Computed values

EuF6Mo (R-3) | HSE06 | calculated least direct gap: 0.58 eV
FeRh2Zn (P4/mmm) | r²SCAN | log moment slope with log volume: 0.33 | hydrostatic bulk modulus: 207 GPa